Computed values

Compound  Case  Functional  Remark  Transition-state energy referenced to the reactants at infinite separation [eV]  E_a from the adsorbed state [eV]
amorphous SiO2 with 4.1 OH per nm²  reaction [C2H3O2]* + RuCp2 → C5H5* + [C2H3O2]Ru(C5H5) (RuCp2 = bis(cyclopentadienyl)ruthenium) at a full inhibitor layer of acetic acid (bound by AcOH + OH* → C2H3O2* + H2O; 3.4 per nm²), less one molecule per cell,, 1.45 nm² cell  HSE06-D3(BJ)//r2SCAN+rVV10  not checked against measurements; from a constrained structure, not a true saddle; one patch of a glass that a learned potential made; the slab has a lower form  2.58  3.27